Computed values

When the (100) surface of α-Sr2VO4 in I4/mmm (3.8 Å film) is calculated with HSE06, the ionization potential is 3.03 eV.

When the (010) surface plane of orthorhombic AgAl5TiW2 in Fmm2, No. 42 (6.7-Å-thick slab) is calculated with WC, the calculated band gap is 0.00 eV.

When the (11-20) surface plane of rhombohedral ordered In0.5Ga1.5NAs in R3m, No. 160 (9.1-Å-thick slab) is calculated with HSE12s+SOC, the ionization potential is 4.85 eV.

When the point defect Cr_Mn in tetragonal F2MnS2Sr2 in P-4m2, No. 115 (substitution level 1/4) is calculated with r2SCAN, the net spin moment of the cell is 1 μB and the largest spin moment on one atom is 4.253 μB.